Formula; Case; Functional; Remark; Result
gaseous IrCp(CO); name: carbonyl(cyclopentadienyl)iridium; ωB97X-D3(BJ); a ground state's spin is unsure; "min. Ir-C distance (centre to ligand) 1.866 angstrom; longest Ir(center)–C(ligand) distance 2.276 angstrom; C–Ir–Cp bond angle 140 deg"
gaseous IrCp(CO)(PEt3); -; PBE0-D3(BJ); -; "d_min(Ir-C), central atom to ligand 1.810 angstrom; longest iridium-carbon distance from centre to ligand 2.288 angstrom; R(Ir-P), central atom-ligand 2.226 angstrom; IAO net atomic charge on the central iridium atom 0.39 e; Q_Bader of the central Ir 0.23 e"
gaseous Ir(C2H4)2Cp; -; PBE0-D3(BJ); -; "shortest bond length from the central Ir to a ligand C atom 2.103 angstrom; maximum iridium-carbon bond distance, central atom to ligand 2.258 angstrom; Knizia IAO charge on the central Ir atom 0.87 e; atoms-in-molecules (AIM) charge of the central Ir 0.60 e"
gaseous Ir(MeCp)(CO)⁻; doublet, anion of: carbonyl(methylcyclopentadienyl)iridium; ωB97X-D3(BJ); -; "min. Ir-C distance (centre to ligand) 1.801 angstrom; longest Ir(center)–C(ligand) distance 2.331 angstrom; C-Ir-MeCp angle 153 degrees"
gaseous Ir(allyl)(CO)⁺; doublet, cation of: (allyl)(carbonyl)iridium; ωB97X-D3(BJ); -; "min. Ir-C distance (centre to ligand) 1.951 angstrom; longest Ir(center)–C(ligand) distance 2.236 angstrom; C-Ir-allyl angle 140 degrees"
gaseous Ir(MeCp)(chd); chd: 1,3-cyclohexadiene; PBE0-D3(BJ); -; "shortest bond length from the central Ir to a ligand C atom 2.104 angstrom; maximum iridium-carbon bond distance, central atom to ligand 2.251 angstrom; Knizia IAO charge on the central Ir atom 0.76 e; atoms-in-molecules (AIM) charge of the central Ir 0.54 e"